Simulation summary

* padmaite (BiPdSe): hybrid DFT (HSE06) density of states within about 0.4 eV of the Fermi level 0.336 states/eV per atom
* GaAuZr in Pnma: r2SCAN+D3(BJ) volume 17.7 Å³ per atom
* Cu8YMg3 in P1: hybrid DFT (HSE06) density of states within about 0.4 eV of the Fermi level 0.384 states/eV per atom
* chalcopyrite copper aluminum ditelluride: DFT (r2SCAN) shear modulus (Hill average) 27.39 GPa, Young's modulus (Hill average) 70.59 GPa, elastic constant C11 79.82 GPa, elastic constant C12 43.43 GPa, elastic constant C13 44.12 GPa, elastic constant C33 78.15 GPa
* Ni3Pt3Mo in P63/m, point defect Zn(Ni), 1 out of 12: DFT (r2SCAN) lattice constant a 7.069 Å, lattice constant c 4.339 Å, mean distance from the doped site to its 12 nearest neighbours 2.668 Å, change in volume per atom 0.844 %
* Sn3Al2Zn3N8 in P-4, point defect Ga(Al) (site 2 of 2), 1 out of 4: MACE-MPA-0 (machine-learned potential) substitution energy 1.82 eV
* AlGa3N3P in R3m: PBEsol+D3(BJ) shear modulus (Hill average) 77.90 GPa, Young's modulus (Hill average) 201.4 GPa, elastic constant C11 287.1 GPa, elastic constant C12 109.2 GPa
* monoclinic B3Si in C2/m, Zn substitutional on B (site 4 of 4), substituted fraction x = 1/48: DFT-LDA (remark: doubtful: it includes the strain energy of another functional's geometry) substitution energy 3.57 eV
* SnCd4GeO8 in C2/m, neutral point defect Ge(i), relative to the pure elements, supercell of 28 atoms: hybrid DFT (HSE06) (remark: doubtful: it includes the strain energy of another functional's geometry) formation energy 2.12 eV
* hR24-WB3 in R-3m, (10-10) surface, 7.5 Å film: DFT (r2SCAN) surface energy 3.71 J/m²
* stannite ZnCu2SiTe4, point defect Zr(Cu), 1 out of 10: DFT (r2SCAN) lattice constant a 6.009 Å, lattice constant c 12.12 Å, mean distance from the doped site to its 4 nearest neighbours 2.760 Å, change in volume per atom 2.954 %
* CdK2GeSe3S in Cm: DFT (PBEsol) formation energy -0.81 eV per atom